Simulation summary

Rb3Ca(AsO4)2 (C2/m, #12) was studied in DFT-r2SCAN, where its avg. Bader vol. (Rb) equals 24.8 Å^3, its avg. Bader vol. (Ca) equals 11.9 Å^3, its avg. Bader vol. (As) equals 7.8 Å^3 and its avg. Bader vol. (O) equals 17.1 Å^3.
MnAlF5 (Cmcm, #63) was studied in r²SCAN+U, where its VB1–VB2 splitting in the spin channel of the VBM equals 0.00 eV.
RbCaPuCl6 (P-31c, #163) was studied in r²SCAN+rVV10 shifted to the HSE06 gap, where its refractive index perpendicular to the c axis at 589 nm equals 1.61 and its refractive index n in the crystallographic c direction at λ = 589 nm equals 1.59.
Within r²SCAN+rVV10, K2TeSe4 (C2/m, #12) is found to have an energy separation between the two highest valence bands of 0.66 eV.
Within DFT-r2SCAN, Y2Mg2Pd3 (C2/m) is found to have a σ_abs/V for a small spherical nanoparticle in water at λ = 400–700 nm of 27 μm²/μm³ and a σ_abs/V for a small spherical nanoparticle in water at λ = 700–1350 nm of 5.4 μm²/μm³.
Sr2IrP (P2_1/m, #11) was studied in r²SCAN+rVV10, where its V/N equals 25.9 A^3/atom.
Within r²SCAN+U, BaEuVO4 (C2, #5) is found to have a magnetic moment per atom of 1.14 μ_B/atom.
Within r²SCAN+U, Li3Fe2O6 (C2/m, #12) is found to have a magnetic moment per atom of 0.00 μ_B/atom.
Within DFT-r2SCAN, Mg2MnPd5 (Pbam, #55) is found to have a manganese 3d occupation number per atom of 5.4, a Mn 3d-band center vs. EF (occupied states) of -3.11 eV, a palladium 4d occupation number per atom of 9.5 and a Pd 4d-band center vs. EF (occupied states) of -2.76 eV.
KSn(SO4)F (P-1, #2) was studied in DFT-r2SCAN, where its hole effective mass mh* at 16° to the [01−1] axis equals 0.81 m_0, its hole effective mass mh* at 8° to the [011] axis equals 1.4 m_0 and its hole effective mass at 17° from the normal to the bc plane equals 4.0 m_0.
Ni5ZnB2 (Immm) was studied in DFT-r2SCAN, where its Ni–B nearest-neighbor distance equals 2.00 Å and its Ni–Zn nearest-neighbor distance equals 2.52 Å.
Sc3TiAs4 (Cmmm, #65) was studied in DFT-r2SCAN, where its formation energy per atom equals -1.43 eV/atom.